First-principles data

According to r²SCAN, tetragonal intermetallic Ba2Sr2Pt in P4/mmm, No. 123 has a ⟨ε2^inter⟩ (800–2500 nm) of 23.

At the r²SCAN level, Ti2Zn2Al in Cmmm shows a ⟨ε2^inter⟩ (800–2500 nm) of 37.

According to r²SCAN, RhCu3Al6 in P3m1 has a ⟨ε2^inter⟩ (800–2500 nm) of 22.

At the r²SCAN level, orthorhombic hafnium ruthenium silicide HfRuSi2 in Immm, No. 71 shows a ⟨ε2^inter⟩ (800–2500 nm) of 36.

According to r²SCAN, monoclinic magnesium tantalum carbide MgTa5C6 in C2/m, No. 12 has a ⟨ε2^inter⟩ (800–2500 nm) of 24.

According to r²SCAN, tetragonal scandium manganese cobalt germanide ScMnCoGe2 in I-4m2, No. 119 has a ⟨ε2^inter⟩ (800–2500 nm) of 29.

At the r²SCAN level, monoclinic lanthanum gallium silicide La3Ga2Si2 in C2/m, No. 12 shows a ⟨ε2^inter⟩ (800–2500 nm) of 30.

At the r²SCAN level, FePd5Au2 in I4/mmm shows a ⟨ε2^inter⟩ (800–2500 nm) of 49.

At the r²SCAN level, Nb2BeB in Amm2 shows a ⟨ε2^inter⟩ (800–2500 nm) of 23.

At the r²SCAN level, orthorhombic intermetallic ScZr4 in Imma, No. 74 shows a ⟨ε2^inter⟩ (800–2500 nm) of 45.

According to r²SCAN, hexagonal MgSc4C2S in P-6m2, No. 187 has a ⟨ε2^inter⟩ (800–2500 nm) of 9.7.

According to r²SCAN, hexagonal intermetallic Cu6AuZn in P-6m2, No. 187 has a ⟨ε2^inter⟩ (800–2500 nm) of 20.

At the r²SCAN level, monoclinic intermetallic Ga2Al in C2/m, No. 12 shows a ⟨ε2^inter⟩ (800–2500 nm) of 68.

According to r²SCAN, tetragonal yttrium rhodium indium boride Y2Rh5InB2 in P4/mbm, No. 127 has a ⟨ε2^inter⟩ (800–2500 nm) of 33.

At the r²SCAN level, orthorhombic intermetallic Mg8In3Sn2 in Cmmm, No. 65 shows a ⟨ε2^inter⟩ (800–2500 nm) of 30.

According to r²SCAN, orthorhombic lanthanum ruthenium iridium boride La2Ru4IrB4 in Fmmm, No. 69 has a ⟨ε2^inter⟩ (800–2500 nm) of 33.